{"formula": "Bi3SbTe6", "case": "neutral Sb-on-Bi antisite (site 1 of 3) in a sheet, 20-atom cell, from the pure elements", "xc": "MACE-MPA-0+D3(BJ) (machine-learned potential)", "formation energy [eV]": 0.29}
{"formula": "γ-TiCu", "sg": "P4/nmm", "case": "neutral Cu vacancy, 32-atom cell, Ti-rich", "xc": "MACE-MPA-0 (machine-learned potential)", "formation energy [eV]": 0.99}
{"formula": "HfSnO4", "sg": "Cmmm, no. 65", "case": "neutral Sn vacancy (VSn), 24-atom cell, from the pure elements", "xc": "PBEsol", "formation energy [eV]": 12.17}
{"formula": "L10 TiGa", "case": "neutral O interstitial (O_i), 32-atom cell, Ga-rich", "xc": "LDA", "remark": "doubtful: it includes the strain energy of another functional's geometry", "formation energy [eV]": -3.38}